Within r2SCAN, SrZnB₂O₅ (C2) is found to have a quadrupole coupling size (Zn) of 31.7 MHz, a highest NQR line (Zn) of 9.46 MHz, a field gradient Vzz (B) of 2.70 ×10²¹ V/m², a field gradient's asymmetry (B) of 0.42, a quadrupole coupling size (B) of 2.65 MHz and a highest NQR line (B) of 1.36 MHz.

TlAgB₂Br₈ (R-3) was studied in r2SCAN+rVV10, where its quadrupole coupling size (B) equals 0.153 MHz and its highest NQR line (B) equals 0.076 MHz.

Within r2SCAN, La₂Cr₂Si₂N (C2/m) is found to have a quadrupole coupling size (Cr) of 10.5 MHz, a highest NQR line (Cr) of 5.74 MHz, a field gradient Vzz (Si) of 3.39 ×10²¹ V/m², a field gradient's asymmetry (Si) of 0.27, a field gradient Vzz (N) of -0.55 ×10²¹ V/m² and a field gradient's asymmetry (N) of 0.58.

CuBr-IV (P4/nmm) was studied in r2SCAN+rVV10, where its quadrupole coupling size (Br) equals 83.4 MHz and its highest NQR line (Br) equals 41.7 MHz.

BaCaAs₂O₇ (P-1) was studied in r2SCAN, where its quadrupole coupling size (Ca) equals 3.53 MHz and its highest NQR line (Ca) equals 0.751 MHz.

Bi2CuRuO6 (P21/c) was studied in r2SCAN+U, where its quadrupole coupling size (Cu) equals 23.0 MHz, its highest NQR line (Cu) equals 12.9 MHz, its field gradient Vzz (Ru) equals 3.31 ×10²¹ V/m², its field gradient's asymmetry (Ru) equals 0.96, its quadrupole coupling size (Ru) equals 36.8 MHz and its highest NQR line (Ru) equals 9.81 MHz.

Within r2SCAN+rVV10, Na2HgIn2Br6 (C2/m) is found to have a quadrupole coupling size (In) of 282 MHz and a highest NQR line (In) of 46.9 MHz.

Within r2SCAN, Ca₂AlGe (Amm2) is found to have a quadrupole coupling size (Ge) of 6.24 MHz and a highest NQR line (Ge) of 0.980 MHz.

Within r2SCAN+rVV10, C₁₂H₈Cl₂N₄Ni (Fdd2) is found to have a quadrupole coupling size (Cl) of 17.0 MHz and a highest NQR line (Cl) of 8.74 MHz.

Within r2SCAN, SrPdAu (Imma) is found to have a quadrupole coupling size (Pd) of 176 MHz and a highest NQR line (Pd) of 52.7 MHz.

Within r2SCAN+U, NaSrCrO₄ (P2₁/m) is found to have a quadrupole coupling size (Sr) of 45.6 MHz, a highest NQR line (Sr) of 6.95 MHz, a field gradient Vzz (Cr) of -8.90 ×10²¹ V/m², a field gradient's asymmetry (Cr) of 0.00, a quadrupole coupling size (Cr) of 32.3 MHz and a highest NQR line (Cr) of 16.1 MHz.

Within r2SCAN, NaLi₃BaB₆O₁₂ (R-3) is found to have a quadrupole coupling size (Li) of 0.220 MHz, a highest NQR line (Li) of 0.112 MHz, a field gradient Vzz (Ba) of 1.96 ×10²¹ V/m², a field gradient's asymmetry (Ba) of 0.00, a quadrupole coupling size (Ba) of 11.2 MHz and a highest NQR line (Ba) of 5.59 MHz.

Within r2SCAN+U+rVV10, CsTlMoBr₆ (P-31c) is found to have a quadrupole coupling size (Br) of 170 MHz and a highest NQR line (Br) of 90.8 MHz.

NaCaZnScSi₄O₁₂ (C2) was studied in r2SCAN, where its quadrupole coupling size (Ca) equals 4.59 MHz, its highest NQR line (Ca) equals 0.931 MHz, its field gradient Vzz (Zn) equals 1.47 ×10²¹ V/m², its field gradient's asymmetry (Zn) equals 0.01, its quadrupole coupling size (Zn) equals 4.35 MHz and its highest NQR line (Zn) equals 1.30 MHz.

BaCo₂V₂O₈ (I4₁/acd) was studied in r2SCAN+U, where its quadrupole coupling size (Co) equals 101 MHz, its highest NQR line (Co) equals 21.6 MHz, its field gradient Vzz (V) equals 1.27 ×10²¹ V/m², its field gradient's asymmetry (V) equals 0.42, its quadrupole coupling size (V) equals 1.59 MHz and its highest NQR line (V) equals 0.335 MHz.

Within r2SCAN, Ba₂InGe (P2₁/m) is found to have a quadrupole coupling size (Ge) of 26.9 MHz and a highest NQR line (Ge) of 4.41 MHz.

Ba₂CuO₂Br (R-3m) was studied in r2SCAN+rVV10, where its quadrupole coupling size (Cu) equals 55.7 MHz, its highest NQR line (Cu) equals 27.9 MHz, its field gradient Vzz (O) equals 5.86 ×10²¹ V/m², its field gradient's asymmetry (O) equals 0.00, its quadrupole coupling size (O) equals 3.62 MHz and its highest NQR line (O) equals 1.09 MHz.

Within r2SCAN, EuZrS₃ (Pnma) is found to have a quadrupole coupling size (Zr) of 17.3 MHz and a highest NQR line (Zr) of 4.88 MHz.

Within r2SCAN+rVV10, K2Na2Sn3S8 (C2/c) is found to have a quadrupole coupling size (Na) of 3.27 MHz and a highest NQR line (Na) of 1.64 MHz.

Hf2Zr2Ni2In5 (P2/m) was studied in r2SCAN, where its quadrupole coupling size (Zr) equals 24.4 MHz, its highest NQR line (Zr) equals 6.57 MHz, its field gradient Vzz (Ni) equals -4.48 ×10²¹ V/m², its field gradient's asymmetry (Ni) equals 0.42, its quadrupole coupling size (Ni) equals 17.5 MHz and its highest NQR line (Ni) equals 9.02 MHz.

Mn₂Al₃Si (Fd-3m) was studied in r2SCAN, where its quadrupole coupling size (Al) equals 9.70 MHz, its highest NQR line (Al) equals 2.83 MHz, its field gradient Vzz (Si) equals -5.65 ×10²¹ V/m² and its field gradient's asymmetry (Si) equals 0.08.

Within r2SCAN, Ca₂PdZn (P2₁/m) is found to have a quadrupole coupling size (Zn) of 16.7 MHz and a highest NQR line (Zn) of 4.72 MHz.

Within r2SCAN+rVV10, RbKSnS₃ (P-1) is found to have a quadrupole coupling size (K) of 1.26 MHz, a highest NQR line (K) of 0.639 MHz, a field gradient Vzz (Sn) of -14.0 ×10²¹ V/m² and a field gradient's asymmetry (Sn) of 1.

KEu₂Cl₆ (P-31m) was studied in r2SCAN+rVV10, where its quadrupole coupling size (Cl) equals 5.80 MHz and its highest NQR line (Cl) equals 2.90 MHz.

PbGa₂I₂Br₂ (C2/m) was studied in r2SCAN+rVV10, where its quadrupole coupling size (Br) equals 67.5 MHz and its highest NQR line (Br) equals 33.8 MHz.

Zr₂Mn₃Ni (R-3m) was studied in r2SCAN, where its quadrupole coupling size (Mn) equals 25.8 MHz, its highest NQR line (Mn) equals 7.74 MHz, its field gradient Vzz (Ni) equals -2.61 ×10²¹ V/m², its field gradient's asymmetry (Ni) equals 0.00, its quadrupole coupling size (Ni) equals 10.2 MHz and its highest NQR line (Ni) equals 5.11 MHz.

SrPdIn₂Sn (I4mm) was studied in r2SCAN, where its quadrupole coupling size (Pd) equals 56.5 MHz, its highest NQR line (Pd) equals 16.9 MHz, its field gradient Vzz (In) equals 8.85 ×10²¹ V/m², its field gradient's asymmetry (In) equals 0.05, its quadrupole coupling size (In) equals 165 MHz and its highest NQR line (In) equals 27.5 MHz.

SrPd₄Sn₂ (I4/mcm) was studied in r2SCAN, where its quadrupole coupling size (Pd) equals 88.0 MHz, its highest NQR line (Pd) equals 23.4 MHz, its field gradient Vzz (Sn) equals 8.66 ×10²¹ V/m² and its field gradient's asymmetry (Sn) equals 0.88.

Within r2SCAN, MnPt8Zn2 (C2/m) is found to have a quadrupole coupling size (Zn) of 6.84 MHz and a highest NQR line (Zn) of 2.05 MHz.

Within r2SCAN+rVV10, KSO₂Br (Pmmn) is found to have a quadrupole coupling size (S) of 29.3 MHz, a highest NQR line (S) of 15.3 MHz, a field gradient Vzz (Br) of 18.6 ×10²¹ V/m², a field gradient's asymmetry (Br) of 0.37, a quadrupole coupling size (Br) of 139 MHz and a highest NQR line (Br) of 70.8 MHz.

RbKPdAs (Ama2) was studied in r2SCAN+rVV10, where its quadrupole coupling size (K) equals 2.09 MHz, its highest NQR line (K) equals 1.05 MHz, its field gradient Vzz (As) equals 8.51 ×10²¹ V/m², its field gradient's asymmetry (As) equals 0.65, its quadrupole coupling size (As) equals 64.0 MHz and its highest NQR line (As) equals 34.2 MHz.

Within r2SCAN, NiCuZn (Imm2) is found to have a quadrupole coupling size (Cu) of 1.73 MHz, a highest NQR line (Cu) of 0.919 MHz, a field gradient Vzz (Zn) of 2.36 ×10²¹ V/m², a field gradient's asymmetry (Zn) of 0.05, a quadrupole coupling size (Zn) of 6.95 MHz and a highest NQR line (Zn) of 2.08 MHz.